PBEsol + Boltzmann transport predicts that cubic Rh₃Sc (Pm3̄m) (remark: the same calculation in r2SCAN missed its lab check) has a λ_mfp at 295 K, from ρλ/ρ_e-ph of 5.13 nm and a current-weighted mean electron scattering length λ_mfp at 295 K of 6.38 nm. PBEsol on HSE06 geometries predicts that the N vacancy complexed with interstitial H in orthorhombic Si₂N₂O (Cmc2₁) (charge +1, spin 1/2, about C1 symmetry, nucleus: H with 1 Si at 1.55 Å, part of the defect, 2.35 Å from the atom with the most spin) (remark: this charge is never the stable one) has a ¹H isotropic hyperfine coupling constant of 108 MHz, a T(¹H) (A∥ = A_iso + 2T) of 19.4 MHz and an atomic spin population (Voronoi partitioning) of 0.203 electrons. r2SCAN+rVV10//rev-vdW-DF2 gives the reaction CH3CH(CH3)NCHCNC(CH2)CH2* + O* → CH3CH(CH2)NCHCNC(CH2)CH2* + OH* on Ni(111) (remark: not checked against measurements; its magnetic state may differ from rev-vdW-DF2's) a ΔE_r (each adsorbed species calculated separately) of 0.05 eV. r2SCAN+rVV10 on rescaled rev-vdW-DF2 geometries predicts that W in place of one Ti atom 2.8 Å below the Si/Ti-terminated C54-TiSi2(131) surface (axes a < b < c) (remark: the same calculation in rev-vdW-DF2 missed its lab check on pure metals) has a substitution energy E_sub (W on the Ti site, elemental solid reference states) of 0.68 eV and an energy of the impurity at this site relative to the same kind of site 4.6 Å deep (negative means more stable here) of 0.07 eV. PBEsol on HSE06 geometries predicts that an indium–oxygen divacancy in bixbyite In₂O₃ (Ia3̄) (charge 0, spin 1/2, on the In site with 6 O at a mean 2.19 Å, about C1 symmetry, nucleus: In with 6 O at 2.05 to 2.28 Å, 2.28 Å from the atom with the most spin) (remark: this charge is never the stable one; the isotropic part lacks core polarization) has a ¹¹⁵In isotropic hyperfine constant of -69.6 MHz and an anisotropic ¹¹⁵In hyperfine interaction constant b (A∥ = a + 2b) of -1.96 MHz. HSE06 ΔSCF on r2SCAN+rVV10 geometries gives a C atom (in C4H10Ga; bonded to 3 H and C; C-C 1.54 Å) of reacted GaEt3 (split into C4H10Ga (on Al and O) and C2H5 (on Al)) on bare α-Al2O3(0001) (coverage 0.73 per nm²) (remark: its lab check passed, but had no case like this; other products may be lower) a C 1s binding energy (referenced to the vacuum level of the adsorbate-free surface, calibrated to one measured line) of 290.02 eV. r2SCAN molecular dynamics gives one impact of a neutral 25 eV Ar atom on pristine Ru(0001) (incident along the normal, aimed at a point 0.1 Å from the middle of the widest gap between the top atoms, on a line that passes 1.46 Å from Ru at the top and 1.58 Å from Ru at the top, slab at 0 K, depths below the host's highest atom, negative above it) (remark: one trajectory, not a mean) a ΔE_pot at 177.2 fs of 13.60 eV. r2SCAN + Boltzmann transport with electron-phonon scattering predicts that tetragonal In (I4/mmm) has a ρ_a(295 K), phonon-limited of 9.81 micro-ohm cm, a c-axis phonon-limited resistivity at 295 K of 10.5 micro-ohm cm, a phonon-limited electrical resistivity at 295 K from the direction-averaged conductivity of 10.0 micro-ohm cm and a λ_mfp at 295 K, from ρλ/ρ_e-ph of 7.37 nm. ωB97M-V//r2SCAN+rVV10 predicts that tBuOH adsorbed on fluorinated monoclinic HfO2(-111), with 18.3 F per nm² (coverage 0.76 per nm², intact) (remark: not checked against measurements; the surface is metastable, as it has a lower form; a bond of the surface opens) has an E_slab+ads − E_slab − E_ads,free of -1.44 eV. r2SCAN predicts that Al at the Σ7 (321)[-111] symmetric tilt grain boundary in fcc Cu (substituting for Cu 0.5 Å from the boundary plane, one solute atom per 0.96 nm²) (remark: this method missed its lab check) has an energy change on moving the solute from a substitutional site in bulk Cu to the segregation site of -0.10 eV. r2SCAN-D4//ωB97X-D3(BJ) predicts that the gas-phase dissociative ionization e⁻ + B(NH3) → B + NH3⁺ + 2 e⁻ (remark: not checked against measurements; the neutral has a lower form) has a thermochemical threshold at 0 K of 10.68 eV. PBEsol gives polar orthorhombic (Pca21) Hf0.5Zr0.5O2 with Gd on 6.25% of the cation sites and compensating vacancies on 1.56% of the O sites ((001) film at +2% biaxial strain, one quasi-random Hf15Zr15Gd2O63 cell) (remark: not checked against measurements) a lattice constant a of 5.364 angstrom, a cell length b of 5.154 angstrom and a lattice constant c of 5.027 angstrom. transition-state theory on r2SCAN+rVV10 gives tris(tert-butoxy)(hydroxy)silane adsorbed on amorphous Si₃N₄, surface groups: 4.3 NH₂/nm² + 4.3 NH/nm² (1.16 nm² cell, gas at 10 Pa) (remark: not checked against measurements; crowded by its periodic images; one patch of a glass that a learned potential made; the slab has a lower form) a log10 θ_mol,eq (fractional, non-reactive) at 250 °C of -2.4. HSE06 predicts that interstitial C in AlN (net spin 1 μB at charge +1 and 2 μB at charge 0) (remark: the spin is unsure; from an extrapolated curve; such barriers missed their lab check, and real ones can be far lower) has a classical hole capture barrier at charge 0 from the configuration coordinate diagram of 0.75 eV. DD-PBE0 + transition-state theory with r2SCAN prefactors gives an interstitial H₂ molecule in a-InGaZnO of composition In:Ga:Zn = 2:1:3 (mean over sites beside voids) (remark: a learned potential made the glass; not checked against measurements) a log10 of the hop frequency (s⁻¹) of H₂ over its lowest migration barrier at 100 °C, q = 0 of -1.7, a log10 of the hop frequency (s⁻¹) of H₂ over its lowest migration barrier at 250 °C, q = 0 of 2.3 and a log10 of the hop frequency (s⁻¹) of H₂ over its lowest migration barrier at 400 °C, q = 0 of 4.6. r2SCAN-D4//ωB97X-D3(BJ) predicts that the fragmentation of an isolated W(CO)₄(NH₃) molecule into W(CO)₄⁻ and NH₃ upon electron attachment (remark: not checked against measurements) has a thermochemical threshold at 0 K of -0.60 eV.